DFT results

r2SCAN+rVV10 gives Na$_3$PaTe$_4$ (space group Cmmm, #65) a volume of 31.5 Å³ per atom.
optB86b-vdW gives SbAsTe$_3$ (space group P$\bar{3}$m1, #164) a volume of 30.8 Å³ per atom.